Within r2SCAN+rVV10, monoclinic La<sub>3</sub>NTe<sub>3</sub> (C2/m, monoclinic) is found to have a shortest La–N distance of 2.30 angstrom and a shortest La–Te distance of 3.17 angstrom.
monoclinic intermetallic Ba<sub>2</sub>Pd<sub>6</sub>Bi (C2/m, monoclinic) was studied in r²SCAN, where its Bi 6p PDOS per atom integrated over occupied states equals 3.5 and its Bi 6p-band center vs. E<sub>F</sub> (occupied states) equals -3.36 eV.
Within r²SCAN, tetragonal ordered CaPt<sub>2</sub>In<sub>0.5</sub>Ga<sub>1.5</sub> (P-4m2, tetragonal) is found to have a lightness in the CIE L*a*b* color space of 86, an a* value of -4, a CIELAB b* (+ yellow, − blue) of 14 and a C* value in CIELAB color space of 15.
Within r²SCAN, cubic intermetallic Tb<sub>4</sub>MgIr (F-43m, cubic) is found to have a Fermi-level DOS including spin-orbit effects of 0.78 per eV per atom.
Within r²SCAN, tetragonal BaNi<sub>2</sub>P<sub>4</sub> is found to have an absolute value of the nuclear quadrupole coupling constant of nickel of 0.365 MHz, a highest-frequency Ni NQR line of 0.182 MHz, a V<sub>zz</sub> at the P nucleus of 7.20 ×10²¹ V/m² and an EFG asymmetry parameter η at the P site of 0.78.
Within HSE, Cu2K2RbCl7 (I4/mmm) is found to have a calculated minimum direct band gap of 1.44 eV.
Within r²SCAN, Ba6AuZn2N (P21/c) is found to have a mean net atomic charge of Ba from Bader analysis of 1.05 e, a mean net atomic charge of Au from Bader analysis of -1.29 e, a mean net atomic charge of Zn from Bader analysis of -1.57 e and a mean net atomic charge of N from Bader analysis of -1.87 e.
Within r²SCAN, RbMnRu2O8 (P-1) is found to have a conduction-band effective mass of 4.80 m_e.
Within r²SCAN, cubic intermetallic MgTiRhPd (F-43m, cubic) is found to have an E<sub>form</sub> of -0.7 eV atom⁻¹.
Within r2SCAN+rVV10 shifted to the HSE06 gap, monoclinic cesium lithium plutonium iodide (Cs<sub>2</sub>LiPuI<sub>6</sub>) (C2/m, monoclinic) is found to have a direct absorption onset at α = 1 μm⁻¹ of 3.31 eV, a calculated optical absorption onset relative to E<sub>g</sub> of 0.19 eV, a direct absorption onset at α = 10 μm⁻¹ of 5.24 eV, a direct-transition absorption coefficient α(589 nm) of 0.00 per μm and a maximum theoretical PV efficiency for a 0.5-micrometer-thick absorber (direct absorption only) of 0.5 %.
hexagonal intermetallic Zr<sub>2</sub>CuZn<sub>3</sub> (P6<sub>3</sub>/mmc, hexagonal) was studied in r²SCAN, where its product of resistivity and electron mean free path along the least favourable axis equals 25.1 ×10⁻¹⁶ Ω m² and its spin polarisation of the current equals -16 %.
monoclinic yttrium indium telluride (Y<sub>3</sub>In<sub>2</sub>Te<sub>6</sub>) (C2/m, monoclinic) was studied in r2SCAN+rVV10, where its product of resistivity and electron mean free path along the least favourable axis equals 68.8 ×10⁻¹⁶ Ω m².